1. corundum-type Ti2O3 [R-3c], (0001) surface, 9.3 Å film: PBE surface energy σ 1.64 J/m²
2. L12 Ni3Pd(111), thickness t = 8.4 Å: WC (remark: doubtful: it includes the strain energy of another functional's geometry) surface energy σ 2.22 J/m²
3. AlGaNP(11-20) [P3m1, No. 156], thickness t = 8.6 Å: SevenNet-l3i5 (machine-learned potential) surface energy σ 0.24 J/m²
4. LuOs2Si2(100) [I4/mmm, No. 139], thickness t = 8.2 Å: PBE (remark: doubtful: it includes the strain energy of another functional's geometry) surface energy σ 2.45 J/m²
5. BiNi2SbY2(11-20) [R3m, No. 160], thickness t = 4.5 Å: PBEsol surface energy σ 1.26 J/m²
6. CN2NbW2(100) [C2, No. 5], thickness t = 9.1 Å: PET-OMAD-S (machine-learned potential) surface energy σ 3.11 J/m²
7. Ga2LiNaTe4(100) [I-4, No. 82], thickness t = 6.8 Å: SevenNet-l3i5 (machine-learned potential) surface energy σ 0.26 J/m²
8. AgCl2Cu(11-20) [P3m1, No. 156], thickness t = 7.9 Å: PBE surface energy σ 0.00 J/m²